Calculations on a H_i center in Pd15 Rh1 Y4 in P4/mmm, tetragonal with r2SCAN meta-GGA yield a binding energy (BE) of one additional H atom of 0.52 eV, a relaxation volume of one H interstitial of 1.8 Å3 and a change in total magnetization of the cell upon insertion of one H atom of -0.40 Bohr magnetons.
With r2SCAN meta-GGA, we obtain for As4 Ca11 Se5 in P-1, triclinic an E_f of -1.74 eV per atom.
With r2SCAN meta-GGA, we obtain for Cs1 Hf6 Si10 Te2 in P-4m2, tetragonal an E_f of -0.66 eV per atom.
With r2SCAN meta-GGA, we obtain for a Bi3 Cl10 O10 Y7(001) slab in Pm, monoclinic a surface energy of 0.09 J/m2.
With r2SCAN meta-GGA, we obtain for Ni2 Si3 Ti3 in Cmcm, orthorhombic an E_f of -0.81 eV per atom.
Calculations on ZnGa2SiN4 in Pmn21 with r2SCAN, without spin-orbit coupling, over all directions yield an electron band mass of 0.27 m_e.
With HSE06 hybrid DFT, we obtain for Bi1 Ca2 I1 in Fd-3m, cubic a calculated band gap Eg of 1.59 eV.
With r2SCAN meta-GGA, we obtain for H1 Ru8 in P-1, triclinic a net magnetic moment μ of 0.00 μB/atom.